First-principles data

We ran r2SCAN meta-GGA on the neutral silicon vacancy (V_Si) (site 3 of 7) in CGe4Si7 in Cm (36-atom cell) and found that its DOS near EF (about ±0.4 eV) is 0.144 states/eV per atom.
When a neutral tin-on-zinc antisite defect (Sn_Zn) in a sheet of Sn2ZnO3 (36-atom cell) is calculated with HSE06 hybrid DFT (remark: doubtful), the IP is 5.82 eV.
We ran r2SCAN+D3(BJ) on a 2D form of 1T-SnSSe (4 layers) (remark: doubtful) and found that its E_vac − E_CBM is 5.06 eV.
When a (001) slab of NbIrSi in Pnma (3.6 Å film) is calculated with DFT-LDA (remark: doubtful: it includes the strain energy of another functional's geometry), the E_surf is 3.04 J/m^2.
We ran PBE+D3(BJ) on W4As3Te2I3 in Pm and found that its average spacing between adjacent layers is 13.26 Å.
When Pb7S6Se in R-3m is calculated with DFT-LDA, the formation enthalpy is -0.60 eV/atom.
When a (11-20) slab of ordered ZnS0.5Te0.5 in R3m (4.0 Å film) is calculated with DFT (PBEsol), the E_surf is 0.25 J/m^2.
We ran HSEsol on a (11-20) slab of ordered CdSe0.5Te0.5 in P3m1 (8.8 Å film) and found that its IP is 6.13 eV.